Simulation summary

amorphous In2O3, O atom (bonded to 3 In; 3.24 Å from the defect) at an O vacancy (charge +2; the missing O was bonded to 4 In; nearest metals In at 2.5 Å, In at 2.5 Å, In at 2.5 Å, In at 2.7 Å and In at 3.5 Å) by r2SCAN (remark: such values missed their lab check; a learned potential made the glass) -> C_Q(¹⁷O) 5.22 MHz, η (EFG) 0.77